Computed values

Li2NaAuO (P4/mmm) by DFT (PBEsol) (remark: doubtful) -> static dielectric constant κ 17
CsKPbF6 (P3m1), -3% biaxial strain in the (0001) plane, other dimensions held by r2SCAN meta-GGA -> static dielectric constant κ 9
trigonal Ge1 O6 Si1 Sn1 (#149), under biaxial strain of -4.5% in the (0001) plane by r2SCAN+D3(BJ)-ATM -> static dielectric constant κ 10
Mg5S3SeTe (Imm2), +4.5% shear strain between [100] and [010] by DFT (PBEsol) -> static dielectric constant κ 7
SrSnF6 (Fm-3m) by DFT (PBEsol) -> static dielectric constant κ 5
monoclinic Li2 O4 Rb2 Th1 (#12) by DFT (PBEsol) -> static dielectric constant κ 11
orthorhombic LaScO3 (#62), +1.2% uniaxial strain parallel to [010] by DFT (PBEsol) -> static dielectric constant κ 32; vs observed: unstrained LaScO3 (Pnma): static permittivity = 30 (298 K)
CaSnWO6 (P312) by r2SCAN meta-GGA -> static dielectric constant κ 17